Calculated properties

AlGa$_2$NAs$_2$ in Imm2 by DFT (PBEsol) (remark: without LO-TO splitting) => highest optical phonon frequency at Γ 486 cm^-1
LaIrSiC in P4/nmm by MACE-MPA-0 (machine-learned potential) (remark: without LO-TO splitting) => highest optical phonon frequency at Γ 633 cm^-1
GeSiO$_4$ in Cmmm, [001]–[100] shear strain: +1.5% by r2SCAN meta-GGA (remark: without LO-TO splitting) => highest optical phonon frequency at Γ 906 cm^-1
CaLaPdCu in Amm2 by SevenNet-0 (machine-learned potential) (remark: without LO-TO splitting) => highest optical phonon frequency at Γ 144 cm^-1
rock-salt tin telluride in Fm$\bar{3}$m, uniaxial strain ∥ [001]: -1.5% by DFT-LDA (remark: without LO-TO splitting) => highest optical phonon frequency at Γ 51 cm^-1; vs measured: unstrained SnTe (rock salt, Fm-3m): zone-centre TO phonon = 3.2 meV (4 K)
Ba1 Br6 Ir1 in R-3m by DFT (PBEsol) (remark: without LO-TO splitting) => highest optical phonon frequency at Γ 226 cm^-1
Al$_4$Te$_2$SeS in R3m by r2SCAN+D3(BJ) (remark: without LO-TO splitting) => highest optical phonon frequency at Γ 454 cm^-1
BaCu$_2$GeSe$_4$ in I222 by PET-MAD-S 1.6+D3(BJ) (machine-learned potential) (remark: without LO-TO splitting) => highest optical phonon frequency at Γ 274 cm^-1
Mg$_2$ScAu in F$\bar{4}$3m by DFT (PBEsol) (remark: without LO-TO splitting) => highest optical phonon frequency at Γ 284 cm^-1
Au1 In1 N2 Ti4 in P-6m2 by DFT (PBEsol) (remark: without LO-TO splitting) => highest optical phonon frequency at Γ 602 cm^-1
SrBeSi$_2$As$_4$ in I$\bar{4}$ by DFT (PBEsol) (remark: doubtful: it relaxed to a cell whose proportions differ from the given one's by over 8%; without LO-TO splitting) => highest optical phonon frequency at Γ 400 cm^-1
Sc$_4$Al$_3$N$_7$ in R3m by PET-OMat-S (machine-learned potential) (remark: without LO-TO splitting) => highest optical phonon frequency at Γ 710 cm^-1